DFT results

| Compound | Space group | Case | Theory | Remark | Result | lab value |
|---|---|---|---|---|---|---|
| KCuZrS3 | Cmcm | Zr on Cu's site | HSE06 hybrid DFT | further charges may be stable | E(+3/+2) - E_VBM 1.00 eV; E_CBM - E(+3/+2) 0.49 eV; E(+2/+1) - E_VBM 1.17 eV; E_CBM - E(+2/+1) 0.31 eV | - |
| alpha-quartz SiO2 | P3221 | Hf on Si's site next to interstitial H | PBE0 | - | E(+1/-1) - E_VBM 5.26 eV | - |
| ZB GaAs | - | Cu incorporated on the Ga sublattice | r2SCAN meta-GGA | - | E(0/-1) - E_VBM 0.16 eV; E(-1/-2) - E_VBM 0.42 eV | GaAs (F-43m): defect level above the valence band = 0.14 eV (for Cu, acceptor, second of five levels); GaAs (zincblende, F-43m): defect level above the valence band = 0.19 eV (for Cu, acceptor) |
| La3GaO6 | Cmc21 | Dy incorporated on the La sublattice, Wyckoff position 8b at (0.19, 0.39, 0.04) | r²SCAN with HSE06 band edges | further charges may be stable; 4f levels left out | E(+2/+1) - E_VBM 0.71 eV; E_CBM - E(+2/+1) 4.77 eV; E(+1/0) - E_VBM 0.80 eV; E_CBM - E(+1/0) 4.68 eV | - |